{"compound": "amorphous SiO2 film surface with an areal OH density of 4.1/nm²", "system": "reaction [C4H12NSi]* + Mo(CO)6 → [C4H12NSi]Mo(CO)5* + CO at a full inhibitor layer of bis(dimethylamino)dimethylsilane (bound by SiMe2(NMe2)2 + H* → SiC4H12N* + C2H7N; 2.1 per nm²), less one molecule per cell,, 1.45 nm² supercell, gas pressure 10 Pa", "method": "transition-state theory on HSE06-D3(BJ)//r²SCAN+rVV10", "remark": "not checked against measurements; an unconfirmed saddle; one patch of a glass that a learned potential made; the reference layer relaxed to a lower form; the slab has a lower form; with estimated vibrations", "log₁₀ of the net reaction rate per surface site (s⁻¹) at 150 °C, side reactions ignored": -14.4, "log₁₀ of the net reaction rate per surface site (s⁻¹) at 250 °C, side reactions ignored": -11.6, "log₁₀ of the net reaction rate per surface site (s⁻¹) at 350 °C, side reactions ignored": -9.7}
{"compound": "rutile-phase TiO2 containing 2 In in place of Ti and 1 vacant O site per 12 formula units", "system": "lowest arrangement found, stress-free, space group Pm, the ideal rutile cell's axes a ≤ b, single domain at 0 K and fixed strain", "method": "r²SCAN+rVV10 with PBEsol's Born charges and ε∞", "remark": "this method missed its lab check; the rutile cell can't hold a distortion that may lower it; the cell is polar, so this may be a frozen ferroelectric's response; undoped rutile TiO2 comes out much too soft", "average static dielectric constant": 57.0, "zero-frequency relative permittivity along a": 47.8, "zero-frequency dielectric constant for E ∥ b": 47.8, "static permittivity ε_c": 75.4}
{"compound": "amorphous InGaZnO4 of low density (5.53 g/cm³)", "system": "Zn atom (bonded to 4 O; 2.97 Å from the defect) at interstitial H (charge +1; as a hydroxyl; nearest metals Zn at 2.3 Å, Ga at 2.5 Å, In at 2.6 Å, Zn at 2.8 Å and In at 2.9 Å)", "method": "LAK on r²SCAN geometries", "remark": "such values missed their lab check; a learned potential made the glass", "C_Q (e²qQ/h) of ⁶⁷Zn [MHz]": 4.7}
{"compound": "Al at the coincidence interface of Rh(111) with O-terminated α-quartz SiO2(0001)", "system": "one solute atom per 0.81 nm², matched at 13:4 surface cells, rotated by 13.9°, SiO2 strained by -1.5% and -1.5%", "method": "DFT (PBEsol)", "remark": "the same calculation in r2SCAN missed its lab check; an idealized interface, with no sites tried inside the SiO2; a lower, rearranged form isn't counted; the fracture surfaces are metastable; the bare oxygen-rich face may have a lower form", "ΔW_sep per solute atom (Rice-Wang), solute on the Rh fracture surface, negative for embrittlement [eV]": 1.08}
{"compound": "monoclinic hafnium oxide", "space_group": "P21/c", "system": "Mo interstitial defect (Mo(i)), total magnetic moment 1 μB for q = +3 and 2 μB for q = +2, metastable configuration at q = +2", "method": "HISS", "remark": "a lower electronic state was found; the host also self-traps holes; such values missed their lab check", "vertical photoluminescence energy for hole capture at charge +2 [eV]": 2.17, "vertical excitation energy from the VBM to the defect level, initial charge state +3 [eV]": 5.19}
{"compound": "wurtzite Al0.75Sc0.25N with Ga on 8.33% of the cation sites", "system": "(0001) film at +1% biaxial strain, one quasi-random Al32Sc12Ga4N48 cell, single domain", "method": "DFT-LDA", "remark": "the same calculation in r2SCAN+rVV10 missed its lab check", "effective d33 of a film clamped by its substrate, along the film normal [pm/V]": 12.60}
{"compound": "amorphous In-Ga-Zn oxide (In:Ga:Zn = 3:1:1)", "system": "O atom (bonded to 3 In; 3.61 Å from the defect) at interstitial H (charge +1; as a hydroxyl; nearest metals In at 2.5 Å, Ga at 2.6 Å, In at 2.7 Å, In at 2.7 Å and In at 2.8 Å)", "method": "HSE06 on r²SCAN geometries", "remark": "such values missed their lab check; a learned potential made the glass", "oxygen-17 quadrupolar coupling C_Q [MHz]": 4.90}
{"compound": "a-In–Ga–Zn–O with cation ratio In:Ga:Zn = 1:1:2", "system": "O atom (bonded to 2 In and 2 Zn; 3.91 Å from the defect) at an O vacancy holding two H (charge 0; as two H on metals; the missing O was bonded to 1 In, 1 Ga and 2 Zn; nearest metals In at 1.9 Å, Zn at 2.4 Å, Zn at 2.4 Å, Ga at 2.7 Å and Zn at 3.4 Å)", "method": "HSE06 on r²SCAN geometries", "remark": "such values missed their lab check; a learned potential made the glass; includes a lasting rearrangement of the glass", "oxygen-17 quadrupolar coupling C_Q [MHz]": -3.02}
{"compound": "H-passivated In0.25Ga0.75N(0001), except at the reaction site", "system": "reaction NH2* + H* → NH3(g) (recombinative desorption) at two neighbouring top atoms (Ga-NH2 and Ga-H), fractional H surface coverage 0.75, slab supercell with 1.11 nm² surface area per side", "method": "rev-vdW-DF2//r²SCAN+rVV10", "remark": "r2SCAN+rVV10 missed its lab check on barriers; one random arrangement of the alloy", "reaction barrier [eV]": 1.18, "reverse activation barrier measured from the adsorbed final state [eV]": 0.53, "overall barrier height, largest energy difference between any state and a later, higher one, counting desorption [eV]": 2.16}
{"compound": "amorphous indium gallium oxide (In:Ga = 1:5 in atomic ratio) with interstitial oxygen", "system": "at a site where it rests at charge 0 as a peroxide ion, with O bonded to Ga at 1.96 Å, Ga at 1.98 Å, and O bonded to In at 2.06 Å, In at 2.26 Å, Fermi level at the conduction band minimum, against ½O2", "method": "HISS", "remark": "a learned potential made the glass; not checked against measurements, and a related check on crystals missed; a single hole may be bound too weakly; one site in one model", "formation energy at charge -1 [eV]": -0.33}
{"compound": "β-Si3N4", "space_group": "P63/m", "system": "Au on Si's site, in its lowest form at each charge", "method": "DFT (r2SCAN)", "remark": "the supercell may bias an open shell's anisotropy; not checked against measurements", "strain derivative of the defect formation energy, dE_f/dε, for biaxial tension in the (001) plane, q = -2, E_F at the VBM [meV/%]": -338, "minimum ∂E_form/∂ε over orientations, uniaxial tension along [100] with lateral relaxation, charge state -2, Fermi level at E_v [meV/%]": -195, "formation energy change per unit tensile strain under [100] uniaxial stress, highest value over orientations, q = -2, E_F at the valence band maximum [meV/%]": 8}
{"compound": "gas-phase reaction Ga(OtBu)3 + H2S → Ga(OtBu)2(SH) + tBuOH", "method": "ωB97M(2)//PBE0-D3(BJ)", "remark": "not checked against measurements; the reactants first form a complex; the barrier from the reactants' complex may be much higher", "ΔH‡ (298 K), one step, relative to separated reactants [kJ mol⁻¹]": -17.4}